DFT results

formula  system  functional  remark  zinc-67 quadrupolar coupling C_Q [MHz]  electric field gradient asymmetry parameter
amorphous phase of In-Ga-Zn-O with 4:1:1 cation stoichiometry  Zn atom (bonded to 4 O; 3.58 Å from the defect) at an O vacancy holding one H (charge +1; as H on metal; the missing O was bonded to 2 In, 1 Ga and 1 Zn; nearest metals Ga at 1.6 Å, Zn at 2.1 Å, In at 2.4 Å, In at 2.5 Å and Ga at 3.2 Å)  DFT (r2SCAN)  such values missed their lab check; a learned potential made the glass  -14.4  0.88